AM05 predicts that Cr substituting for Mg in MgMoN2 [P63/mmc] (1 in 8) (remark: doubtful: it includes the strain energy of another functional's geometry) has a substitution energy of 2.58 eV. AM05 predicts that Ni substituting for Rh in LiZrRhSn [F-43m] (1 in 8) (remark: doubtful: it includes the strain energy of another functional's geometry) has a substitution energy of 1.64 eV.